Computed values

hydroxylated m-ZrO₂(1̄11) surface (4.5 bridging OH/nm²), HfCl4 adsorbed on a full inhibitor layer of aniline (bound by aniline + OH* → C6H6N* + H2O; 2.3 per nm²), less one molecule per cell,, 1.33 nm² cell by r2SCAN+rVV10 → closest Cl···Zr contact, Cl of the molecule to Zr of the surface 2.72 angstrom, closest Hf···O contact, Hf of the molecule to O of the surface 2.09 angstrom, h(Hf) of the precursor above the uppermost heavy atom of the unperturbed layer -1.5 angstrom, Bader net charge of the adsorbate -0.17 e